Computed values

When the (111) twin boundary in MnP-type NiSi with interstitial O (one solute atom per 1.14 nm²) is calculated with DFT (PBEsol) (remark: not checked against measurements), the segregation energy from its most stable form, which pushes one Ni off its site into an interstice, in bulk NiSi (negative if bound) (most stable site) is -1.68 eV.